DFT results

When rhombohedral Mg4HgS5 in R3m, rhombohedral is calculated with r2SCANh, the magnetic moment is 0.00 μ_B/atom.
When NdMgHg in P-62m is calculated with r²SCAN (remark: 4f moments left out), the magnetic moment is 0.00 μ_B/atom.
We ran r2SCAN0 on orthorhombic SrCd3O4 in Cmmm, orthorhombic and found that its magnetic moment is 0.00 μ_B/atom.
When tetragonal Ga8Se in I4/mmm, tetragonal is calculated with GGA-PBEsol, the magnetic moment is 0.00 μ_B/atom.
We ran HSE06+D3 on CdGeO3 ilmenite in R-3, rhombohedral and found that its magnetic moment is 0.00 μ_B/atom.
When Cu3ScS3 in R-3 is calculated with HSE, the magnetic moment is 0.00 μ_B/atom.
When rhombohedral InCr(BO3)2 in R-3, rhombohedral is calculated with r2SCAN+U+rVV10 (remark: the magnetic order is undecided), the magnetic moment is 0.30 μ_B/atom.
When famatinite Cu3SbS4 in I-42m, tetragonal is calculated with r2SCAN+rVV10, the magnetic moment is 0.00 μ_B/atom.
When orthorhombic Mg6GaGe2 in Immm, orthorhombic is calculated with r2SCAN+rVV10, the magnetic moment is 0.00 μ_B/atom.
When U3Ni3Sn4 in I-43d is calculated with r²SCAN, the magnetic moment is 0.00 μ_B/atom.
We ran r2SCAN+rVV10 on orthorhombic Sc5Sb2 in Cmcm, orthorhombic (remark: the magnetic order is undecided) and found that its magnetic moment is 0.05 μ_B/atom.
We ran r2SCAN0 on Ba3Y2O6 in I4/mmm and found that its magnetic moment is 0.00 μ_B/atom.